Computed values

triclinic C₁₀H₈FNO₂S (space group No. 2)
functional: r²SCAN+rVV10 shifted to the HSE06 gap
refractive index n (λ → ∞): 1.74
optical dielectric constant: 3.04
index of refraction n for 589 nm light: 1.78
Δn(λ → ∞): 0.285
birefringence (λ = 589 nm): 0.312
Abbe number (νd): 29

BaPb4S5 (space group Immm)
functional: r²SCAN+rVV10 shifted to the HSE06 gap
refractive index n (λ → ∞): 3.22
optical dielectric constant: 10.4
index of refraction n for 589 nm light: 3.89
Δn(λ → ∞): 0.134
birefringence (λ = 589 nm): 0.296
photon energy at which the direct absorption coefficient reaches 1 μm⁻¹: 1.71 eV

rhombohedral Ir₂EuBa₇O₁₂ (space group No. 155)
functional: r²SCAN shifted to the HSE06 gap
refractive index n (λ → ∞): 2.47
optical dielectric constant: 6.09
index of refraction n for 589 nm light: 1.57
Δn(λ → ∞): 0.354
birefringence (λ = 589 nm): 1.480
photon energy at which the direct absorption coefficient reaches 1 μm⁻¹: 1.18 eV

BiMg2MnO6 (space group R3)
functional: r²SCAN+U shifted to the HSE06 gap
refractive index n (λ → ∞): 2.52
optical dielectric constant: 6.34
index of refraction n for 589 nm light: 2.94
Δn(λ → ∞): 0.002
birefringence (λ = 589 nm): 0.086
photon energy at which the direct absorption coefficient reaches 1 μm⁻¹: 2.27 eV